{"compound": "β-Si3N4(0001) surface with 6.0 NH2/nm² and 6.0 NH/nm²", "system": "reaction N-Zr(NH2)(NMe2)2* + NH3 → N-Zr(NH2)2(NMe2)* + HNMe2 (co-reactant's ligand exchange; following N-H* + Zr(NMe2)4 → N-Zr(NMe2)3* + HNMe2 and then N-Zr(NMe2)3* + NH3 → N-Zr(NH2)(NMe2)2* + HNMe2; the grafted Zr is bonded to one NH and one NH2 of the surface), 1.50 nm² supercell", "method": "HSE06-D3(BJ)//r2SCAN+rVV10 with a ωB97M-V cluster correction", "remark": "not checked against measurements; includes a rearrangement of the surface", "reactant adsorption energy (negative if bound) [eV]": -0.56}
{"compound": "reaction Ni(iPr-dad)2* → Ni(iPr-dad)* + iPr-dad* on Ni/Si-terminated NiSi(111) precovered with 3.9 CH3 per nm²", "system": "1.54 nm² cell, iPr-dad: 1,4-diisopropyl-1,4-diazabutadiene", "method": "rev-vdW-DF2", "remark": "DFT didn't follow the whole path", "d_TS(Ni-N), breaking bond [Å]": 2.83, "modulus of the imaginary harmonic frequency of the transition structure on a rigid slab [1/cm]": 17, "net Bader charge of the adsorbate at the transition state [e]": -0.66, "ZPVE correction to the forward barrier height [eV]": -0.07}